Task: estimate the DFT-r2SCAN result for the (010) orthorhombic PdCs2S2 surface (Immm, no. 71) (18.4 Å slab).
Answer: ionization potential (IP) 3.81 eV

Q: What does mBEEF give for a sheet of ZrICl (C2/m) (1 layer)?
A: The ionization potential (IP) is 4.56 eV.

Q: What does DFT-HSE06 give for a nanosheet of orthorhombic MnCuYTe3 (Cmcm, no. 63) (2L)?
A: The ionization potential (IP) is 4.80 eV.

Task: estimate the HISS result for the (100) surface of Mg2Sn2GeO8 (C2/m) (15.0 Å film).
Answer: ionization potential (IP) 7.99 eV

Task: estimate the SOGGA result for a (100) film of Cs2MoOF5 (about 10 Å thick ({110} on the underlying cubic axes)).
Answer: ionization potential (IP) 4.16 eV

Q: What does DFT-PBEsol give for the (11-20) rhombohedral HgK2Cs2Sb2 surface (R-3m, no. 166) (12.2 Å slab)?
A: The ionization potential (IP) is 2.82 eV.

Q: What does WC give for the (010) surface of SnBiSe3 (P21/m) (4.0 Å film)?
A: The ionization potential (IP) is 4.39 eV.

Task: estimate the DFT-HSE06 result for the (100) tetragonal CsCl2 surface (I4/mmm, no. 139) (9.4 Å slab).
Answer: ionization potential (IP) 6.52 eV

Q: What does HISS give for a nanosheet of monoclinic BiTe2 (C2/m, no. 12) (3L)?
A: The ionization potential (IP) is 4.94 eV.

Q: What does DFT-r2SCAN give for the (100) tetragonal K3OBr surface (P4/mbm, no. 127) (7.3 Å slab)?
A: The ionization potential (IP) is 2.10 eV.

Task: estimate the HSE06+D3 result for a nanosheet of trigonal Zr3S5Te (P31m, no. 157) (thickness 1 layer).
Answer: ionization potential (IP) 6.47 eV

Q: What does DFT-PBEsol give for the (110) surface of YbVO4 (I41/amd) (9.9 Å film) (remark: doubtful; 4f levels left out)?
A: The ionization potential (IP) is 7.68 eV.

Task: estimate the DFT-HSE06 result for the (11-20) rhombohedral Zn2Cd2S3Te surface (R3m, no. 160) (10.1 Å slab).
Answer: ionization potential (IP) 5.79 eV

Task: estimate the TM result for the (11-20) rhombohedral InAsF6 surface (R-3, no. 148) (15.2 Å slab).
Answer: ionization potential (IP) 7.60 eV

Q: What does BEEF-vdW give for the (010) monoclinic Cd3Mg2Se2Te3 surface (Cm, no. 8) (8.9 Å slab)?
A: The ionization potential (IP) is 5.84 eV.

Q: What does DFT-HSE06 give for the (010) double perovskite ScCa2SbO6 surface (11.3 Å slab)?
A: The ionization potential (IP) is 7.12 eV.